trigonal Mg12 Sn7 Sr2 (P-3), 119Sn Mössbauer spectrum
functional: r²SCAN
mean IS (vs. CaSnO3 or SnO2): 1.82 mm/s

monoclinic Fe1 Ni1 Pt1 (Cm)
functional: r²SCAN
D(EF) with spin-orbit interaction: 0.69 per eV per atom
cohesive energy with SOC: 4.98 eV/atom